Simulation summary

Q: What does LDA give for MgHfGa₂ (space group P4/mmm, no. 123)?
A: The lowest optical phonon at the zone centre (negative if imaginary) is 132.0 cm⁻¹.

Q: What does GGA-PBEsol give for Al₂SSe₂ (space group Cc, no. 9) (+2% biaxial strain in the (010) plane, other dimensions held)?
A: The lowest optical phonon at the zone centre (negative if imaginary) is 65.58 cm⁻¹, the mean electronic relative permittivity is 5.634 and the long-wavelength refractive index (mean over directions) is 2.374.

Task: estimate the HSE result for Mn₂IrIn (space group F4̄3m, no. 216) (remark: not the ground state).
Answer: lowest optical phonon at the zone centre (negative if imaginary) 116.6 cm⁻¹

Q: What does PBEsol+D3(BJ) give for CdHg3SeTe3 (space group Amm2)?
A: The lowest optical phonon at the zone centre (negative if imaginary) is 11.05 cm⁻¹.

Q: What does GGA-PBEsol give for MgCd₂Zn₂O₅ (space group R3m, no. 160)?
A: The lowest optical phonon at the zone centre (negative if imaginary) is 32.89 cm⁻¹.

Q: What does PET-OMat-S (machine-learned potential) give for Co₄Ga₃Ge (space group P4/mmm, no. 123) (+0.5% uniaxial strain along [110])?
A: The lowest optical phonon at the zone centre (negative if imaginary) is 71.63 cm⁻¹.

Q: What does r²SCAN give for CoRu3Ni4 (space group P4/mmm) (on the lattice of CoPt3Ni4) (remark: doubtful)?
A: The lowest optical phonon at the zone centre (negative if imaginary) is 81.13 cm⁻¹.

Task: estimate the PET-OMat-S (machine-learned potential) result for KRbLaYTe4 (space group P2/m) (+1.6% biaxial strain in the (001) plane, other dimensions held).
Answer: lowest optical phonon at the zone centre (negative if imaginary) 44.59 cm⁻¹

Task: estimate the GGA-PBEsol result for W₂MoC₃ (space group Cm, no. 8).
Answer: lowest optical phonon at the zone centre (negative if imaginary) 191.3 cm⁻¹, electron-phonon coupling constant λ 0.161 and electrons' mean free path at 300 K 23.59 nm

Q: What does MACE-MPA-0+D3(BJ) (machine-learned potential) give for LiYSe₂ (space group I4₁/amd, no. 141)?
A: The lowest optical phonon at the zone centre (negative if imaginary) is 69.38 cm⁻¹.

Q: What does GGA-PBEsol give for Ti₃VC₂N₂ (space group Cmmm, no. 65)?
A: The lowest optical phonon at the zone centre (negative if imaginary) is 168.6 cm⁻¹, the electron-phonon coupling constant λ is 0.593 and the electrons' mean free path at 300 K is 4.186 nm.

Q: What does GGA-PBEsol give for SnGe4Si (space group Imm2) (at 3 GPa)?
A: The lowest optical phonon at the zone centre (negative if imaginary) is 53.74 cm⁻¹.

Task: estimate the r2SCAN+D3(BJ) result for 3R-MoSe2 (space group R3m) (-3% uniaxial strain along [11-20], other dimensions held).
Answer: lowest optical phonon at the zone centre (negative if imaginary) 172.1 cm⁻¹

Q: What does PET-OMat-S (machine-learned potential) give for Al₂B₅N₆P (space group R3m, no. 160)?
A: The lowest optical phonon at the zone centre (negative if imaginary) is 112.3 cm⁻¹.

Task: estimate the PET-MAD-S 1.6 (machine-learned potential) result for Sr₂PdCuAs₂ (space group P6̄m2, no. 187).
Answer: lowest optical phonon at the zone centre (negative if imaginary) 69.10 cm⁻¹

Task: estimate the HISS result for Cu₂AuIn (space group P4/mmm, no. 123).
Answer: lowest optical phonon at the zone centre (negative if imaginary) 64.61 cm⁻¹

Q: What does HSE give for CoAl₂ (space group Cmcm, no. 63)?
A: The lowest optical phonon at the zone centre (negative if imaginary) is 169.6 cm⁻¹.

Task: estimate the GGA-PBEsol result for HfTi₂SiO₈ (space group Cmm2, no. 35) (at 6 GPa).
Answer: lowest optical phonon at the zone centre (negative if imaginary) -138.1 cm⁻¹

Task: estimate the PET-OMat-S (machine-learned potential) result for SrMg₂Zn₂Ga₂ (space group R3̄m, no. 166).
Answer: lowest optical phonon at the zone centre (negative if imaginary) 62.57 cm⁻¹

Q: What does r²SCAN give for GaPS₂Se₂ (space group C2, no. 5)?
A: The lowest optical phonon at the zone centre (negative if imaginary) is 61.27 cm⁻¹, the mean electronic relative permittivity is 5.745 and the long-wavelength refractive index (mean over directions) is 2.397.

Task: estimate the r²SCAN result for Ga₅N₃PAs (space group Imm2, no. 44).
Answer: lowest optical phonon at the zone centre (negative if imaginary) 69.39 cm⁻¹

Q: What does HSE give for TiNbRu₂ (space group P4/mmm, no. 123) (+1.2% shear strain between [100] and [001])?
A: The lowest optical phonon at the zone centre (negative if imaginary) is 121.2 cm⁻¹.

Q: What does r²SCAN give for MgZn₅O₆ (space group P3̄m1, no. 164) (+0.5% uniaxial strain along [0001])?
A: The lowest optical phonon at the zone centre (negative if imaginary) is 67.36 cm⁻¹, the mean electronic relative permittivity is 4.400 and the long-wavelength refractive index (mean over directions) is 2.098.

Task: estimate the r²SCAN result for Ca₄LaB₃O₁₀ (space group Cm, no. 8).
Answer: lowest optical phonon at the zone centre (negative if imaginary) 21.91 cm⁻¹, mean electronic relative permittivity 3.051 and long-wavelength refractive index (mean over directions) 1.747